With HSE12s, we obtain for trichromium dicarbide (Cmcm) (remark: doubtful: the run may have ended in a false, metastable or unconverged electronic or spin state) a mean density of states in a window of roughly ±0.4 eV centred on E<sub>F</sub> of 0.461 states/eV per atom.
Calculations on Ta<sub>2</sub>WTe<sub>6</sub> (C2/m) with DFT-LDA yield a mean density of states in a window of roughly ±0.4 eV centred on E<sub>F</sub> of 0.348 states/eV per atom.
Calculations on a neutral vacancy on the silicon sublattice (site 1 of 2) in TiMo<sub>2</sub>Si<sub>2</sub>C<sub>5</sub> (R3m) (40 atoms per supercell) with HSE06 hybrid DFT yield a mean density of states in a window of roughly ±0.4 eV centred on E<sub>F</sub> of 0.301 states/eV per atom.
Calculations on Ge<sub>4</sub>C (P-1) with DFT-LDA yield a mean density of states in a window of roughly ±0.4 eV centred on E<sub>F</sub> of 0.067 states/eV per atom.
Calculations on a neutral vacancy on the strontium sublattice in SrPtAl<sub>6</sub> (P4/mmm) (32 atoms per supercell) with HSE06 hybrid DFT yield a mean density of states in a window of roughly ±0.4 eV centred on E<sub>F</sub> of 0.273 states/eV per atom.
With DFT (PBEsol), we obtain for a neutral Pd vacancy in Sr2PdAg (P21/m) (32-atom cell) a mean density of states in a window of roughly ±0.4 eV centred on E<sub>F</sub> of 0.501 states/eV per atom.
With r2SCAN+D3(BJ)-ATM+SOC, we obtain for Sr<sub>3</sub>AuSn<sub>3</sub> (P-1) a mean density of states in a window of roughly ±0.4 eV centred on E<sub>F</sub> of 0.283 states/eV per atom.
Calculations on RuZn<sub>3</sub> (I4/mmm) with r2SCAN meta-GGA yield a mean density of states in a window of roughly ±0.4 eV centred on E<sub>F</sub> of 0.419 states/eV per atom.
Calculations on neutral antisite rhodium on the iron sublattice in BaFeRhP<sub>2</sub> (I-4m2) (25 atoms per supercell) with r2SCAN+rVV10 yield a mean density of states in a window of roughly ±0.4 eV centred on E<sub>F</sub> of 0.456 states/eV per atom.
With LDA+U, we obtain for Ca3AlO (Pm-3m) a mean density of states in a window of roughly ±0.4 eV centred on E<sub>F</sub> of 0.583 states/eV per atom.
With BEEF-vdW, we obtain for a neutral W vacancy (12-fold site) in NbW3 (P42/mmc) (32-atom cell) a mean density of states in a window of roughly ±0.4 eV centred on E<sub>F</sub> of 0.692 states/eV per atom.
Calculations on a sulfur substitutional on nitrogen (next to 3 Sc and 3 Ti) in Sc<sub>2</sub>Ti<sub>2</sub>N<sub>3</sub> (P-1) (on 1 of 15 sublattice sites) with DFT-LDA yield a mean density of states in a window of roughly ±0.4 eV centred on E<sub>F</sub> of 0.415 states/eV per atom.
With PBEsol+D3(BJ), we obtain for ordered Mg<sub>1.5</sub>Zn<sub>1.5</sub>La (R3m) a mean density of states in a window of roughly ±0.4 eV centred on E<sub>F</sub> of 0.459 states/eV per atom.
Calculations on ScZr<sub>3</sub>Sb<sub>2</sub>P<sub>2</sub> (Cm) with rev-vdW-DF2 yield a mean density of states in a window of roughly ±0.4 eV centred on E<sub>F</sub> of 0.488 states/eV per atom.
With r2SCAN meta-GGA, we obtain for a germanium substitutional on silicon in Hf<sub>3</sub>IrAl<sub>3</sub>Si<sub>2</sub> (P31m) (on 1 of 6 sublattice sites) a mean density of states in a window of roughly ±0.4 eV centred on E<sub>F</sub> of 0.536 states/eV per atom.
Calculations on CrMn<sub>2</sub>Ni (Fm-3m) with r2SCAN meta-GGA (remark: doubtful) yield a mean density of states in a window of roughly ±0.4 eV centred on E<sub>F</sub> of 0.761 states/eV per atom, a spin polarization P close to the Fermi level of 1.30 % and a largest on-site spin moment of 3.394 μB.